Computed values

crystal, theory, remark, result
CO on S's site in free-standing monolayer 2H-MoS2, r²SCAN+rVV10, not checked against measurements, "formation energy when neutral (from graphite, O2 gas and α-S) 1.15 eV"
"1T-PtS2 (monolayer, free-standing), defect: O adatom", HSE06, a hybrid suits the metal reservoir poorly; not checked against measurements, neutral-state formation energy with gaseous O2 as the reference phase -0.73 eV
NH2-for-Se substitution in a suspended 2H-MoSe2 monolayer, HSE06, "a lower bound, as the guest's own compounds aren't counted; not checked against measurements", "E_f (q = 0), Mo-rich, μ_N from N2 gas and μ_H from H2 gas 0.18 eV; E_f (q = 0), Se-rich, μ_N from N2 gas and μ_H from H2 gas 1.34 eV"
a vacancy of W beside a vacancy of S in free-standing monolayer 2H-WS2, r²SCAN+rVV10, not checked against measurements, "energy of formation of the charge-neutral defect, using elemental bcc W and α-phase S as references 7.84 eV; defect formation energy in the neutral charge state, W-rich limit 6.57 eV; defect formation energy in the neutral charge state, S-rich limit 5.29 eV"
S-site I in free-standing 1T-HfS2 single layer, rev-vdW-DF2, "depends on the cell's size; a lower bound, as the guest's own compounds aren't counted; not checked against measurements", "defect formation energy in the neutral charge state, Hf-rich limit, elemental solid I reference -1.34 eV; defect formation energy in the neutral charge state, S-rich limit, elemental solid I reference 1.01 eV"
Sb substitutional at the Sn site of freestanding single-layer SnO, rev-vdW-DF2, "a lower bound, as the guest's own compounds aren't counted; not checked against measurements", "defect formation energy in the neutral charge state, Sn-rich limit, elemental solid Sb reference 1.80 eV; defect formation energy in the neutral charge state, O-rich limit, elemental solid Sb reference -0.82 eV"
a vacancy of S beside a vacancy of S across the layer in free-standing monolayer 1T-ZrS2, HSE06, depends on the cell's size; the same atoms are lower as another defect; not checked against measurements, "charge-neutral formation energy, α-S reference 7.26 eV; defect formation energy in the neutral charge state, Zr-rich limit 1.97 eV; defect formation energy in the neutral charge state, S-rich limit 7.26 eV"
S on Se's site in free-standing monolayer InSe, rev-vdW-DF2, "a lower bound, as the guest's own compounds aren't counted; not checked against measurements", "In-rich formation energy for charge state q = 0, with sulfur supplied from α-S -0.99 eV; Se-rich formation energy for charge state q = 0, with sulfur supplied from α-S -0.10 eV"
Sn adatom defect in free-standing monolayer GaS, rev-vdW-DF2, not checked against measurements, "charge-neutral formation energy, α-Sn reference 2.42 eV"
W-for-Mo substitution in a freestanding 2H-phase MoTe2 monolayer, HSE06, "a lower bound, as the guest's own compounds aren't counted; not checked against measurements", "formation energy of the neutral defect under Mo-rich conditions, with μ_W referenced to bcc W 0.60 eV; formation energy of the neutral defect under Te-rich conditions, with μ_W referenced to bcc W -0.40 eV"
"1T-SnSe2 (monolayer, free-standing), defect: Ni adatom", HSE06, a hybrid suits the metal reservoir poorly; not checked against measurements, ΔHf(q = 0) vs fcc Ni 0.07 eV
Si adatom on a freestanding 2H-WSe2 monolayer, rev-vdW-DF2, not checked against measurements, formation energy when neutral (from diamond-structure Si) 3.43 eV
N substitutional at the Si site of freestanding single-layer WSi2N4, HSE06, not checked against measurements, formation energy when neutral (from N2 gas and diamond-structure Si) 9.75 eV
P on Sn's site in free-standing monolayer 1T-SnS2, HSE06, not checked against measurements, formation energy when neutral (from black P and α-Sn) 2.27 eV
F adatom defect in free-standing monolayer GaTe, rev-vdW-DF2, the same atoms are lower as another defect; not checked against measurements, neutral-state formation energy with gaseous F2 as the reference phase -1.59 eV
Se-site P in free-standing 1T-PtSe2 single layer, HSE06, a hybrid suits the metal reservoir poorly; not checked against measurements, formation energy when neutral (from black P and solid Se) 0.97 eV